Computed values

Calculations on Bi substituting for S (site 3 of 3) in Cu2SnS3 in Cc (1 in 18) with r2SCAN+D3(BJ)-ATM yield a computed occupied-unoccupied gap of 0.000 eV. With rev-vdW-DF2, we obtain for a molybdenum substitutional on lead in rock-salt lead selenide in #225 (1 in 16) (remark: doubtful: the moment doesn't fit the electron count, so bands are partly filled on this k-mesh) a computed occupied-unoccupied gap of 0.000 eV. Calculations on a lead substitutional on antimony (site 2 of 2) in rhombohedral CaSb in #160 (1 in 16) with HSE06 yield a computed occupied-unoccupied gap of 0.000 eV. Calculations on a bismuth substitutional on tin in tetragonal CaMgSn in #129 (1 in 8) with HSE06 yield a computed occupied-unoccupied gap of 0.000 eV. With r2SCAN, we obtain for Ta7NbC4 in P3m1 a computed occupied-unoccupied gap of 0.000 eV. Calculations on a phosphorus substitutional on oxygen (next to 2 Al and 2 Mg) in CaTi2O4-type magnesium aluminate (1 in 40) with vdW-DF-cx yield a computed occupied-unoccupied gap of 0.885 eV. Calculations on a tungsten substitutional on silver (5-fold site) in tetragonal Ag6GeSO8 in #141 (1 in 12) with r2SCAN (remark: doubtful: the moment doesn't fit the electron count, so bands are partly filled on this k-mesh) yield a computed occupied-unoccupied gap of 0.000 eV. With HSE06, we obtain for a neutral Ag vacancy in TaAgS2 in P63/mmc (32-atom cell) a computed occupied-unoccupied gap of 0.000 eV. With B3LYP, we obtain for Re substituting for Ni in NiTa2O6 in P42/mnm (1 in 4) a computed occupied-unoccupied gap of 0.000 eV, a net spin magnetic moment per cell of 7 μB and a largest local magnetic moment (spin contribution) of 1.730 μB. Calculations on Te substituting for S (site 2 of 3) in V2Pt2S3Se5 in Cm (1 in 6) with LDA (remark: doubtful: the moment doesn't fit the electron count, so bands are partly filled on this k-mesh) yield a computed occupied-unoccupied gap of 0.000 eV. With B3LYP, we obtain for a neutral mercury vacancy in tetragonal CdHgGeSe4 in #82 (35-atom cell) a computed occupied-unoccupied gap of 1.379 eV, a net spin magnetic moment per cell of 2 μB and a largest local magnetic moment (spin contribution) of 0.296 μB. With rVV10, we obtain for a neutral W vacancy (next to 6 Se) in W3Se2Te4 in P-6m2 (36-atom cell) (remark: doubtful: the moment doesn't fit the electron count, so bands are partly filled on this k-mesh) a computed occupied-unoccupied gap of 0.000 eV. With DD-RSH-CAM, we obtain for an arsenic substitutional on oxygen (site 3 of 3) in monoclinic Li3ScB2O6 in #14 (1 in 24) a computed occupied-unoccupied gap of 3.302 eV, a net spin magnetic moment per cell of 1 μB and a largest local magnetic moment (spin contribution) of 0.253 μB. With HSE06, we obtain for neutral tantalum on the niobium site (site 2 of 3) in orthorhombic ordered Ta0.25Nb0.75N in #38 (24-atom cell) a computed occupied-unoccupied gap of 0.000 eV. Calculations on neutral platinum on the antimony site in orthorhombic PtSiSb in #61 (24-atom cell) with PBEsol yield a computed occupied-unoccupied gap of 0.000 eV. With TM, we obtain for a neutral Au interstitial in AuAg5Te8 in I-4 (28-atom cell) a computed occupied-unoccupied gap of 0.000 eV. With PBEsol, we obtain for a neutral germanium vacancy (next to 3 Si and 1 Sn) in triclinic Si7Ge3Sn4 in #1 (28-atom cell) a computed occupied-unoccupied gap of 0.000 eV. With TASK, we obtain for an iridium substitutional on niobium in monoclinic lanthanum niobate (1 in 4) a computed occupied-unoccupied gap of 0.309 eV. Calculations on an arsenic substitutional on selenium (site 2 of 3) in tetragonal Pb2Sn2SSe3 in #99 (1 in 12) with HSE06 yield a computed occupied-unoccupied gap of 0.000 eV. Calculations on S substituting for Cl in Rb4AuI2Cl in P2/m (1 in 4) with revM11 yield a computed occupied-unoccupied gap of 6.617 eV and a net spin magnetic moment per cell of 1 μB. Calculations on a neutral arsenic vacancy in orthorhombic Ga4PAs2Sb in #38 (32-atom cell) with HSE06 yield a computed occupied-unoccupied gap of 0.000 eV. With CAM-B3LYP, we obtain for a nickel substitutional on aluminum in zinc-blende aluminum nitride (1 in 27) a computed occupied-unoccupied gap of 5.788 eV, a net spin magnetic moment per cell of 3 μB and a largest local magnetic moment (spin contribution) of 1.878 μB. With vdW-DF3-opt1, we obtain for orthorhombic ordered Cd0.25Hg0.75Te in #38 a computed occupied-unoccupied gap of 0.000 eV. With HSE06, we obtain for orthorhombic ScPdP in #62 a computed occupied-unoccupied gap of 0.000 eV. With PBEsol, we obtain for a neutral O vacancy (4-fold site) in SrTi2Nb2O6 in P4/mmm (33-atom cell) a computed occupied-unoccupied gap of 0.000 eV. Calculations on a neutral As-on-Al antisite (site 4 of 6) in Al6As5Sb in P3m1 (48-atom cell) with rev-vdW-DF2 yield a computed occupied-unoccupied gap of 0.086 eV. Calculations on Al5P3AsSb in R3m with vdW-DF-cx yield a computed occupied-unoccupied gap of 0.117 eV. Calculations on an antimony substitutional on selenium (site 4 of 6) in trigonal ZrSn4S4Se6 in #156 (1 in 18) with HSE06+D3(BJ) yield a computed occupied-unoccupied gap of 0.000 eV. Calculations on a silicon substitutional on arsenic in tetragonal Rb2SrCaAs2 in #115 (1 in 8) with PBEsol yield a computed occupied-unoccupied gap of 0.044 eV. Calculations on tetragonal Ti2VO6 in #136 with HSE06 yield a computed occupied-unoccupied gap of 2.230 eV and a largest local magnetic moment (spin contribution) of 0.844 μB. With LDA, we obtain for a bismuth substitutional on tellurium (site 2 of 7) in monoclinic Cd2Hg2Zn3Te7 in #8 (1 in 21) (remark: doubtful: the moment doesn't fit the electron count, so bands are partly filled on this k-mesh) a computed occupied-unoccupied gap of 0.000 eV. Calculations on rhombohedral SrLa2RuO6 in #148 with GW (G0W0 from r2SCAN) yield a computed occupied-unoccupied gap of 1.408 eV.